Calculated properties

| Crystal | System | Method | Remark | ΔrH(298 K) [eV] |
|---|---|---|---|---|
| reaction IrH(PF3)4(g) + 2 SiH2I2(g) → IrSi(s) + SiI4(g) + 4 PF3(g) + 5/2 H2(g) | - | ωB97M-V with measured sublimation enthalpies and rev-vdW-DF2's formation energy of the solid | this method missed its lab check | 0.95 |
| the reaction Ir(EtCp)(chd)(g) + 3/2 HCHO(g) → Ir(s) + C6H6(g) + 7/2 C2H4(g) + 3/2 CO(g) | chd: 1,3-cyclohexadiene | ωB97M-V with measured sublimation enthalpies | this method missed its lab check | 0.72 |
| reaction Ru(EtCp)(dmpd)(g) + 14 O2(g) → Ru(s) + 14 CO2(g) + 10 H2(g) | dmpd: 2,4-dimethylpentadienyl | ωB97M(2) with measured sublimation enthalpies | the same calculation in ωB97M-V missed its lab check | -56.94 |
| reaction MoOCl4(g) + 4 Zn(C2H5)2(g) → Mo(s) + 4 Zn(C2H5)Cl(g) + 7/2 C2H4(g) + CO(g) + 3 H2(g) | - | ωB97M-V with measured sublimation enthalpies | this method missed its lab check | -1.19 |
| the reaction Co(tmeda)Cl2(g) + SiCl4(g) + 3 H2(g) → CoSi(s) + tmeda(g) + 6 HCl(g) | tmeda: tetramethylethylenediamine | ωB97M(2) with measured sublimation enthalpies and rev-vdW-DF2's formation energy of the solid | the same calculation in ωB97M-V missed its lab check | 3.30 |
| reaction NbI5(g) + 2 SiCl4(g) + 13/2 H2(g) → NbSi2(s) + 8 HCl(g) + 5 HI(g) | - | CCSD(T) with measured sublimation enthalpies and rev-vdW-DF2's formation energy of the solid | - | 6.53 |
| reaction 2 Al(CH3CH(CH2)CH3)3(g) + 1/2 [RhCl(PF3)2]2(g) → RhAl(s) + Al(CH3CH(CH2)CH3)2Cl(g) + 4 CH3C(CH2)CH3(g) + 2 PF3(g) + 2 H2(g) | - | ωB97M-V with measured sublimation enthalpies and rev-vdW-DF2's formation energy of the solid | this method missed its lab check | -0.01 |
| reaction [NiCl2]2(g) + 4 Si2Cl6(g) → Ni2Si(s) + 7 SiCl4(g) | - | ωB97M(2) with measured sublimation enthalpies and rev-vdW-DF2's formation energy of the solid | the same calculation in ωB97M-V missed its lab check | -6.22 |
| reaction Cu(dmap)2(g) + H2(g) → Cu(s) + 2 Hdmap(g) | Hdmap: 1-dimethylamino-2-propanol, dmap: 1-dimethylamino-2-propoxide | ωB97M-V with measured sublimation enthalpies | this method missed its lab check | -1.23 |
| reaction Rh(acac)(CO)2(g) → Rh(s) + CH2CO(g) + C2H2(g) + 3 CO(g) + 3/2 H2(g) | acac: acetylacetonate | ωB97M-V with measured sublimation enthalpies | this method missed its lab check | 4.85 |
| reaction Pt(acac)2(g) + 2 SiH3Cl(g) → PtSi(s) + 2 CH3C(O)CHCCH2(g) + SiCl2(g) + 2 H2(g) + 2 H2O(g) | acac: acetylacetonate | CCSD(T) with measured sublimation enthalpies and rev-vdW-DF2's formation energy of the solid | - | 1.54 |
| overall reaction Mo(C6H6)2 (g) + 2SiCl4 (g) + 4H2 (g) → MoSi2 (s) + 2C6H6 (g) + 8HCl (g) | - | CCSD(T) with measured sublimation enthalpies and rev-vdW-DF2's formation energy of the solid | - | 2.65 |
| reaction 5/2 [Al(N(CH3)2)3]2(g) + TiF4(g) → TiAl(s) + 4 AlF(g) + 15/2 HN(CH3)2(g) + 15/2 CH3NCH2(g) | - | ωB97M-V with measured sublimation enthalpies and rev-vdW-DF2's formation energy of the solid | this method missed its lab check | 22.40 |
| reaction RhH(PF3)4(g) + SiHCl3(g) + 1/2 H2(g) → RhSi(s) + 4 PF3(g) + 3 HCl(g) | - | ωB97M(2) with measured sublimation enthalpies and rev-vdW-DF2's formation energy of the solid | the same calculation in ωB97M-V missed its lab check | 2.72 |
| the reaction Ti(CH3)2Cp2(g) + 2 SiCl4(g) + 8 H2(g) → TiSi2(s) + 6 C2H4(g) + 8 HCl(g) | - | ωB97M-V with measured sublimation enthalpies and rev-vdW-DF2's formation energy of the solid | this method missed its lab check | 6.60 |
| reaction Ni(dmap)2(g) + 2 SiH3Cl(g) → NiSi2(s) + 2 CH3N(CH3)CH2C(CH3)O(g) + 3 H2(g) + 2 HCl(g) | dmap: 1-dimethylamino-2-propoxide | ωB97M-V with measured sublimation enthalpies and rev-vdW-DF2's formation energy of the solid | this method missed its lab check | 0.84 |
| the reaction 3 IrCp(CO)2(g) + 5 SiH3CH3(g) → Ir3Si5(s) + 3 CpH(g) + 5/2 C2H4(g) + 6 CO(g) + 17/2 H2(g) | - | ωB97M-V with measured sublimation enthalpies and rev-vdW-DF2's formation energy of the solid | this method missed its lab check | 1.11 |